DFT results

Compound  Case  Theory  Remark  C_Q(¹⁷O) [MHz]  Electric field gradient asymmetry parameter
amorphous InGaZnO4 (cooled at 3 K/ps)  O atom (bonded to 3 Ga and 1 Zn; 2.46 Å from the defect) at an O vacancy holding one H (charge -1; as H on metal; the missing O was bonded to 1 Ga and 3 Zn; nearest metals Zn at 2.0 Å, Ga at 2.0 Å, In at 2.1 Å, Zn at 2.8 Å and Ga at 2.9 Å)  r²SCAN  such values missed their lab check; a learned potential made the glass; metals trap two of the electrons, and in HSE06 such forms are almost never as stable as charge +1  -3.11  0.21